PBE gives Zr<sub>2</sub>SiB<sub>2</sub> (space group No. 187) an enthalpy of formation of -0.83 eV atom⁻¹.
r2SCAN+rVV10 gives MnRh<sub>2</sub>Se<sub>4</sub> (space group No. 227) a density of 6.68 g cm⁻³, a decomposition energy ΔE<sub>d</sub> (compound minus competing phases) of 14 meV per atom and a crystal binding energy relative to isolated atoms of 4.33 eV atom⁻¹.
r2SCAN predicts that Li2EuSiO4 (space group I-42m) has an average volume per atom of 11.1 Å³ per atom.
r2SCAN gives AcMnGe (space group No. 109) an average volume per atom of 26.0 Å³ per atom.
r2SCAN+U predicts that Cs2FeO(AsO4) (space group C2221) has an enthalpy of formation of -1.80 eV atom⁻¹.
r2SCAN+rVV10 gives GaRuO<sub>4</sub> (space group No. 109) an average volume per atom of 10.2 Å³ per atom.
r2SCAN+D4 predicts that GeAsTe (space group P-3m1) has an average volume per atom of 25.9 Å³ per atom.
the learned potential PET-OMATPES gives LiMn<sub>2</sub>O<sub>2</sub>(PO<sub>4</sub>) (space group No. 2) an energy above the crystal of the most stable alternative structure found, with both relaxed and evaluated by a machine-learned potential of -9 meV per atom.